Calculations on Co_Fe in FeNbSb [F-43m] with a hydrogen-like model (on r²SCAN's band mass) (remark: a hydrogen-like estimate) yield a dopant donor level below the CBM of 0.00 eV and a depth of the deepest CTL from the closest band edge of 0.00 eV.

With a hydrogen-like model (on r²SCAN's band mass), we obtain for Co_Fe in FeTeTi [F-43m] (remark: a hydrogen-like estimate) a dopant donor level below the CBM of 0.01 eV and a depth of the deepest CTL from the closest band edge of 0.01 eV.